formula  space group  case  method  result
TiV8Zn3Ga2C4  P-6m2  partner: Cu(111)  r2SCAN+rVV10  r2SCAN+rVV10 work of adhesion Wad with Cu(111) 4.18 J/m^2; wetting ratio Wad/2γ with Cu(111) (r²SCAN+rVV10) 1.12
HfN5Sc5  C2/m  -  r2SCAN+rVV10  r2SCAN+rVV10 work of adhesion Wad with Cu(111) 2.55 J/m^2; wetting ratio Wad/2γ with Cu(111) (r²SCAN+rVV10) 0.68
Ge2SiTi6  P-62m  partner: Cu(111)  r2SCAN+rVV10  r2SCAN+rVV10 work of adhesion Wad with Cu(111) 3.20 J/m^2
B2HfTa2  P4/mbm  partner: Cu(111)  r2SCAN+rVV10  r2SCAN+rVV10 work of adhesion Wad with Cu(111) 3.48 J/m^2; wetting ratio Wad/2γ with Cu(111) (r²SCAN+rVV10) 0.94; γ_int with Cu(111) (r²SCAN+rVV10) 1.33 J/m^2
AlBeGaIr5Zn2  P4mm  partner: Cu(111)  r2SCAN+rVV10  r2SCAN+rVV10 work of adhesion Wad with Cu(111) 4.22 J/m^2
CoSi3Ta8  Cmme  partner: Cu(111), face: (0 1 0)  r2SCAN+rVV10  r2SCAN+rVV10 work of adhesion Wad with Cu(111) 4.64 J/m^2; wetting ratio Wad/2γ with Cu(111) (r²SCAN+rVV10) 1.25
HfMoB2  Amm2  partner: Cu(111), face: (0 0 1)  r2SCAN+rVV10  r2SCAN+rVV10 work of adhesion Wad with Cu(111) 3.70 J/m^2; wetting ratio Wad/2γ with Cu(111) (r²SCAN+rVV10) 0.99
B6Re2Ti5  Cmmm  partner: Cu(111)  r2SCAN+rVV10  r2SCAN+rVV10 work of adhesion Wad with Cu(111) 4.15 J/m^2; wetting ratio Wad/2γ with Cu(111) (r²SCAN+rVV10) 1.11
B6GaTa2Zr2  P-6m2  partner: Cu(111)  r2SCAN+rVV10  r2SCAN+rVV10 work of adhesion Wad with Cu(111) 4.53 J/m^2
Be2PtTi2  P4/mbm  partner: Cu(111)  r2SCAN+rVV10  r2SCAN+rVV10 work of adhesion Wad with Cu(111) 3.55 J/m^2
C2GaTa2Zr  P6_3/mmc  partner: Cu(111)  r2SCAN+rVV10  r2SCAN+rVV10 work of adhesion Wad with Cu(111) 4.51 J/m^2
B8SiTa2Zr3  P-6m2  partner: Cu(111)  r2SCAN+rVV10  r2SCAN+rVV10 work of adhesion Wad with Cu(111) 4.49 J/m^2
Hf2WC3  P63/mmc  partner: Cu(111), face: (0 0 1)  r2SCAN+rVV10  r2SCAN+rVV10 work of adhesion Wad with Cu(111) 4.29 J/m^2